Calculated properties

r2SCANh run on Na5Bi2Ti4Nb3O7F28 (space group P1) finished: formation energy = -3.25 eV per atom
DFT-r2SCAN run on AgCaI₃ (space group C2/m, no. 12) finished: formation energy = -1.23 eV per atom
HSE06+D3 run on AlSi₈S (space group P3̄m1, no. 164) finished: formation energy = -0.18 eV per atom
r2SCAN+rVV10 run on LiAlGe6 (space group P-1) finished: formation energy = -0.07 eV per atom